Calculated properties

Compound, Space group, Functional, N_5d(EF) of Ba in states/(eV·Ba atom), N_4d(EF) of Ag in states/(eV·Ag atom), N_3p(EF) of Al in states/(eV·Al atom)
BaAg2Al6, "P4/mmm, tetragonal", r²SCAN, 0.43, 0.053, 0.22